DFT results

Mo (Im-3m), Mo-site Y at an edge dislocation with b ∥ ⟨100⟩, slip vector ⟨100⟩ on (011), line sense along ⟨011⟩, one defect per 8.9 Å of dislocation length
functional: GGA-PBEsol
dNN(Y) at the dislocation core: 2.62 Å
Löwdin atomic charge of Y at the dislocation core: -0.16 e
distance of the lowest-energy site from the dislocation core centre: 1.3 Å
excess Voronoi volume of its most stable site in the clean dislocation core: 23.7 %

beta-Si₃N₄, Tc replacing Si (Tc_Si), most stable geometry for each charge state
functional: HSE
remark: the supercell may bias an open shell's anisotropy; not checked against measurements
change in defect formation energy at -1.5% volumetric strain under hydrostatic deformation, charge state 0: 179 meV
change in defect formation energy at +1.5% volumetric strain under hydrostatic deformation, charge state 0: -180 meV
ΔE_form (-2% biaxial strain, (001) plane, q = 0): 220 meV
ΔE_form (+2% biaxial strain, (001) plane, q = 0): -312 meV
change in defect formation energy at -1% strain under uniaxial stress along [100] for charge state 0, most favorable orientation: -13 meV
change in defect formation energy at +1% strain under uniaxial stress along [100] for charge state 0, most favorable orientation: -89 meV

the gas-phase dissociation AlMe2(nPr)⁺ → AlMe(nPr) + CH3⁺
functional: ωB97M-V//ωB97X-D3(BJ)
remark: not checked against measurements
ΔE_diss(0 K): 5.14 eV

amorphous In-Ga-Zn oxide (In:Ga:Zn = 1:3:2), In atom (neighbours O at 2.08, 2.17, 2.21, 2.23, 2.28 and 2.37 Å; nearest metal Zn at 3.11 Å; 6.29 Å from the defect) at an O vacancy holding one H (charge 0; as H on metal; the missing O was bonded to 3 Ga; nearest metals Ga at 1.9 Å, Ga at 1.9 Å, Ga at 2.5 Å, Ga at 3.3 Å and Ga at 3.3 Å)
functional: r²SCAN
remark: not checked against measurements; a learned potential made the glass; this method's Ga and In couplings were 30 to 70% too small in two measured radicals; the isotropic part lacks core polarization; this form is never the stable one in HSE06
¹¹⁵In Fermi contact hyperfine coupling: 55.9 MHz
¹¹⁵In hyperfine coupling tensor principal component (smallest in magnitude): 55.1 MHz
principal ¹¹⁵In hyperfine coupling constant of intermediate magnitude: 55.6 MHz
principal ¹¹⁵In hyperfine coupling constant of greatest magnitude: 57.1 MHz

amorphous oxide with a metal composition of In:Ga:Zn = 5:1:6, In atom (with a share of the trapped electrons; neighbours O at 2.12, 2.12 and 2.20 Å; nearest metal In at 2.79 Å; 2.3 Å from the defect) at an O vacancy holding one H (charge -1; as H on metal; the missing O was bonded to 2 In and 2 Zn; nearest metals Zn at 2.0 Å, Zn at 2.1 Å, In at 2.1 Å, In at 2.3 Å and In at 3.7 Å)
functional: r²SCAN
remark: a learned potential made the glass; metals trap two of the electrons, and in HSE06 such forms are almost never as stable as charge +1; includes a lasting rearrangement of the glass
increase in s-electron count within the atomic sphere relative to the same atom without the defect: 0.11

Ir (Fm-3m), Cu-C pair (Cu on Ir's site and interstitial C), 108-site supercell, 2.04 Å apart, sharing 4 host neighbours, C beside 5 Ir
functional: r²SCAN
closest C-Ir contact: 2.02 Å

unsupported 8-cation-layer (011) slab cleaved from ferroelectric o-HfO₂ (Pca21), polar axis along c, 3 HF adsorbed on each surface per 37 Å² cell
functional: PBEsol on r²SCAN+rVV10 geometries
remark: not checked against measurements
E_rel of the parent crystal (reference: bulk monoclinic P21/c): 60.0 meV per cation

the reaction Rh(CH3C(CH2)CH3)(CO)2* → Rh(CO)2* + CH3C(CH2)CH3* on Al/Rh-terminated RhAl(110)
functional: optB88-vdW//rev-vdW-DF2
remark: the same calculation in rev-vdW-DF2 missed its lab check
transition-state energy relative to the adsorbed reactant: 0.57 eV

Ag-Sc-Al compound Ag₂ScAl (Fm-3m), orientation-averaged, single crystal, diffuse surface scattering (p = 0)
functional: PBEsol + a Boltzmann size-effect model
remark: not checked against measurements; its bulk resistivity comes from a calculation that missed its lab check
resistivity of a 5 nm wide square wire at 295 K: 45.6 micro-ohm cm
resistivity of a 10 nm wide square wire at 295 K: 31.3 micro-ohm cm
resistivity of a 20 nm wide square wire at 295 K: 24.2 micro-ohm cm
resistivity of a 50 nm wide square wire at 295 K: 20.2 micro-ohm cm

CHC(O)CF₂O* → CHC(CF₂)O* + O* on Cu(111)
functional: harmonic transition-state theory on optB88-vdW//rev-vdW-DF2
remark: the same calculation in rev-vdW-DF2 missed its lab check on barriers
log10(kf/s⁻¹) at 200 °C: -2.5
log10(kf/s⁻¹) at 300 °C: 0.3
log10(kf/s⁻¹) at 400 °C: 2.3
log₁₀(k_−1/s⁻¹), reverse step, per site with θ = 1 for each reacting adsorbate, T = 300 °C: 10.8

freestanding HfO₂ membrane with (101) faces and 6 cation layers, derived from the tetragonal P42/nmc polymorph, indexed on a 3.6 × 3.6 × 5.2 Å cell, bare, doped with 1 Si for Hf per 45 Å² cell, dopants in the second cation layer
functional: LDA on r²SCAN+rVV10 geometries
remark: the same calculation in r2SCAN+rVV10 missed its lab check
dopant segregation energy referenced to the film's central layers (negative when segregation is favoured): -0.068 eV per Si

gas-phase reaction B(allyl)Me2 → BMe2 + allyl
functional: a collision-limit estimate on PBE0-D3(BJ)
remark: not checked against measurements
common logarithm of an upper bound on the high-pressure-limit rate constant in s⁻¹ at 200 °C: -19.4
common logarithm of an upper bound on the high-pressure-limit rate constant in s⁻¹ at 300 °C: -12.7
common logarithm of an upper bound on the high-pressure-limit rate constant in s⁻¹ at 400 °C: -8.0

the third intermediate in the aqueous cleavage of the Si-N bond of Si(NH2)2F-N(SiH3)2 (a cluster model of silicon nitride) by acid hydrolysis with H3O⁺, 3 further explicit waters, etchant at 1 mol/L, associative path; at this point: adduct
functional: B3LYP-D4/C-PCM
Si–N_LG distance (LG: leaving group): 1.734 Å
silicon–oxygen distance in the new bond: 1.639 Å
angle between the newly bound group and the leaving group at the reaction center: 119 °

the reaction Al(CH3O)I* → AlI* + CH3O* on Al-terminated Al3Ta(110)
functional: rev-vdW-DF2
remark: this method puts whole depositions too far uphill; the surface itself rearranges
reaction energy for separately adsorbed reactants and products: 0.62 eV

Au2HfAl (Fm-3m), r2SCAN structure
functional: LAK
remark: the lattice has imaginary phonons at 295 K in one or more functionals
average carrier speed at the Fermi level: 9.99 ×10⁵ m/s

first intermediate in the aqueous cleavage of the Si-N bond of Si(NHSiH3)2(NH2)-NHSiH3 (a cluster model of silicon nitride) by water, 3 further explicit waters, in pure water, associative path; at this point: adduct
functional: ωB97M-V/SMD//B3LYP-D4
Si–N(leaving group) Wiberg bond index: 0.70
q_IAO(central Si): 1.71 e
q_IAO(leaving N): -1.16 e
Wiberg bond index (WBI) for the new Si-O bond: 0.56